{"compound": "BaCa2Ga4", "space_group": "Immm, #71", "method": "GGA-PBEsol", "mass per unit volume [g/cm^3]": 4.390, "average nearest-neighbor distance [Å]": 2.842, "a [Å]": 4.271, "lattice constant b [Å]": 4.718, "lattice constant c [Å]": 18.64, "average distance from the Ba site to its 12 nearest neighbors [Å]": 3.477}
{"compound": "Lu5FeAg4", "space_group": "P4/mmm, #123", "method": "GGA-PBEsol", "mass per unit volume [g/cm^3]": 11.02, "average nearest-neighbor distance [Å]": 2.968, "a [Å]": 3.395, "lattice constant c [Å]": 17.81, "d_avg (Lu site to first-shell neighbours) [Å]": 3.173}
{"compound": "Pb4As2O", "space_group": "I4mm", "method": "GGA-PBEsol", "mass per unit volume [g/cm^3]": 9.276, "average nearest-neighbor distance [Å]": 2.596, "a [Å]": 4.705, "lattice constant c [Å]": 16.09, "d_avg (Pb site to first-shell neighbours) [Å]": 2.463}
{"compound": "As8O8Te3S", "space_group": "P4/mmm, #123", "method": "GGA-PBEsol", "mass per unit volume [g/cm^3]": 6.352, "average nearest-neighbor distance [Å]": 2.298, "a [Å]": 5.106, "lattice constant c [Å]": 11.45, "average distance from the As site to its 4 nearest neighbors [Å]": 2.117}
{"compound": "CoAu6", "space_group": "R-3m, #166", "method": "GGA-PBEsol", "mass per unit volume [g/cm^3]": 18.17, "average nearest-neighbor distance [Å]": 2.756, "a [Å]": 2.848, "lattice constant c [Å]": 48.42, "average distance from the Au site to its 12 nearest neighbors [Å]": 2.857}
{"compound": "Rb2MgBr2Cl2", "space_group": "I4/mmm, #139", "method": "HSE06", "mass per unit volume [g/cm^3]": 3.221, "average nearest-neighbor distance [Å]": 2.842, "a [Å]": 5.059, "lattice constant c [Å]": 17.16, "average distance from the Rb site to its 9 nearest neighbors [Å]": 3.530}
{"compound": "Mn3Co4", "space_group": "I4/mmm, #139", "method": "GGA-PBEsol", "mass per unit volume [g/cm^3]": 8.658, "average nearest-neighbor distance [Å]": 2.418, "a [Å]": 2.803, "lattice constant c [Å]": 19.56, "average distance from the Mn site to its 8 nearest neighbors [Å]": 2.422}
{"compound": "WPdSi", "space_group": "Pnma, #62", "method": "GGA-PBEsol", "mass per unit volume [g/cm^3]": 12.50, "average nearest-neighbor distance [Å]": 2.409, "a [Å]": 6.081, "lattice constant b [Å]": 3.814, "lattice constant c [Å]": 7.291, "average distance from the W site to its 15 nearest neighbors [Å]": 2.896}